First-principles data

formula, space group, case, method, volume per atom [Å^3/atom]
sodium vanadium telluride (Na3VTe4), "R3m, No. 160", 3 GPa, GGA-PBEsol, 26.2